DFT results

- cubic diamond (C), nearest-neighbor Be_C–Mg_C pair, charge +1, spin 1/2, about Cs symmetry, nucleus: Mg with 1 Be at 1.91 Å and 8 C at 2.02 to 2.58 Å, part of the defect, 2.02 Å from the atom with the most spin: DFT-HSE06 (remark: the isotropic part lacks core polarization) ²⁵Mg isotropic hyperfine coupling constant 4.68 MHz, b(²⁵Mg) = (A∥ − a)/2 3.34 MHz
- GaP (gallium phosphide), nearest-neighbor Mg_Ga–Zn_Ga pair, charge -1, spin 1/2, about Cs symmetry, nucleus: Mg with 4 P at 2.45 to 2.52 Å, part of the defect, 2.52 Å from the atom with the most spin: DD-PBE0 on HSE06 geometries (remark: probably depends on the cell's size; the isotropic part lacks core polarization) ²⁵Mg isotropic hyperfine coupling constant 1.40 MHz, b(²⁵Mg) = (A∥ − a)/2 -1.08 MHz
- baddeleyite-type HfO₂, nearest-neighbor Mg_Hf–W_Hf pair, charge -2, spin 1, about C1 symmetry, nucleus: Mg with 6 O at 2.03 to 2.25 Å, part of the defect, 3.16 Å from the atom with the most spin: DD-PBE0 on HSE06 geometries (remark: the isotropic part lacks core polarization) ²⁵Mg isotropic hyperfine coupling constant -0.95 MHz, b(²⁵Mg) = (A∥ − a)/2 -0.14 MHz
- rutile TiO2 (space group P42/mnm), Al on Ti's site next to Mg on Ti's site, charge 0, spin 1/2, about C1 symmetry, nucleus: Mg with 6 O at 1.99 to 2.29 Å, part of the defect, 2.98 Å from the atom with the most spin: r2SCAN on HSE06 geometries (remark: a lower, rearranged state exists; the isotropic part lacks core polarization) ²⁵Mg isotropic hyperfine coupling constant 0.16 MHz, b(²⁵Mg) = (A∥ − a)/2 -0.41 MHz
- h-BN (space group P6₃/mmc, No. 194), nearest-neighbor C_N–Mg_B pair, at the measured lattice, charge +1, spin 1/2, about Cs symmetry, nucleus: Mg with 3 N at 2.01 to 2.10 Å and 1 C at 2.10 Å, part of the defect, 2.01 Å from the atom with the most spin: DFT-HSE06 (remark: the isotropic part lacks core polarization) ²⁵Mg isotropic hyperfine coupling constant 6.60 MHz, b(²⁵Mg) = (A∥ − a)/2 -0.57 MHz
- MgO (magnesium oxide), nearest-neighbor N_O–N_O pair, charge +2, spin 1, about D2h symmetry, nucleus: Mg with 5 O at 2.03 to 2.11 Å and 1 N at 2.34 Å, 2.34 Å from the atom with the most spin, mean of 4 alike: DD-PBE0 on HSE06 geometries (remark: the isotropic part lacks core polarization) ²⁵Mg isotropic hyperfine coupling constant -2.50 MHz, b(²⁵Mg) = (A∥ − a)/2 -0.54 MHz
- 4H-SiC (space group P63mc), Al on Si's site next to Mg on Si's site, 4H polytype, charge 0, spin 3/2, on the hexagonal site of Si and the quasi-cubic site of Si, about Cs symmetry, nucleus: Mg with 4 C at 2.10 to 2.13 Å, part of the defect, 2.1 Å from the atom with the most spin: DFT-HSE06 (remark: the isotropic part lacks core polarization) ²⁵Mg isotropic hyperfine coupling constant 9.88 MHz, b(²⁵Mg) = (A∥ − a)/2 -0.39 MHz
- GaN (gallium nitride), nearest-neighbor F_N–Mg_Ga pair, charge 0, spin 1/2, about C1 symmetry, nucleus: Mg with 1 F at 1.99 Å and 3 N at 2.01 to 2.02 Å, part of the defect, 3.32 Å from the atom with the most spin: PBEsol on HSE06 geometries (remark: this charge is never the stable one; the isotropic part lacks core polarization) ²⁵Mg isotropic hyperfine coupling constant -2.25 MHz, b(²⁵Mg) = (A∥ − a)/2 -0.52 MHz